DFT results

crystal	symmetry	system	method	remark	energy relative to the ordered C2/m structure [meV/atom]
Br1 Cl1 K2	P4/mmm	-	SevenNet-0+D3(BJ) (machine-learned potential)	-	5.544
Na2 O4 Sn1 Zn1	P1̄	-	DFT (LDA)	-	-2.825
Pb2 S1 Se1	C2/c	-	DFT-PBEsol	doubtful: it includes the strain energy of another functional's geometry	-0.004
Pb4 S3 Te1	Cm	P1 order with 46% unlike pairs	DFT (LDA)	doubtful: it includes the strain energy of another functional's geometry	20.36
Mg1 O2 Zn1	Cm	-	DFT-PBE	-	0.501
Al2 Ga2 N5 Sc1	P1	-	WC	doubtful: it includes the strain energy of another functional's geometry	11.86
N3 Nb2 Ti1	C2/c	-	PW91	doubtful: it includes the strain energy of another functional's geometry	6.461
Al1 O4 Ta1	P1̄	P-1 order with 53% unlike pairs	DFT-PBEsol	doubtful: it includes the strain energy of another functional's geometry	51.20
Pb2 S1 Te1	C2	-	DFT-r2SCAN	doubtful: it includes the strain energy of another functional's geometry	2.580
N2 Sc1 Y1	P2/m	-	DFT (LDA)	doubtful: it includes the strain energy of another functional's geometry	27.71
Y2Sc2InN5	P1	P1 order with 63% unlike pairs	MS2	doubtful: it includes the strain energy of another functional's geometry	5.618
FePb2TaO6	Pmma	-	rSCAN	not the ground state; doubtful: it includes the strain energy of another functional's geometry	25.29